DFT results

V on C's site in 4H-SiC (P63mc) (4H polytype, quasi-cubic (k) C site, neutral, 3 unpaired electrons, V relaxed off the site, like an interstitial beside a vacancy) was studied in HSE (remark: from a small supercell, whose images affect the defect strongly), where its distance r(V–C) for the 2nd to 3rd nearest of the C atoms adjacent to V or to its site before relaxation equals 2.20 Å, its k_stretch(V–C) for the 2nd–3rd nearest C neighbouring V or its starting site equals 6.2 eV/Å², its d(V–Si) for the 4th closest Si atom among the neighbours of V and of its initial site equals 2.81 Å and its stretching constant k(V–Si) for the 4th nearest Si among atoms neighboring V or its starting site equals -0.8 eV/Å².